Calculated properties

Compound; Space group; System; Method; Remark; Result
rhombohedral Gd3MgO; R-3m, rhombohedral; Zn on the Mg site (Zn_Mg), site fraction 1/6; PBEsol; -; substitution energy E_sub -0.25 eV
MnAu9Ag2; P4/mmm; neutral H interstitial, 24-atom cell; r2SCAN; not the ground state; "electronic density of states near the Fermi level (within about 0.4 eV) 0.287 states/eV per atom; near-E_F spin polarization -10.75 %; total spin moment per cell 9.29 μ_B; maximum local spin moment 4.452 μ_B"
cubic ordered W0.25Mo0.75; Pm-3n, cubic; neutral H in an interstitial position (H_i), supercell of 32 atoms; r2SCAN; -; electronic density of states near the Fermi level (within about 0.4 eV) 0.557 states/eV per atom
AlTa3C2 MAX phase; -; Mg on the Al site (Mg_Al), with 12.5% magnesium; r2SCAN; -; "lattice parameter a 3.091 Å; c lattice constant 19.27 Å; mean dopant–neighbour distance over the 12 closest atoms 2.999 Å; atomic volume change ΔΩ/Ω_0 0.636 %"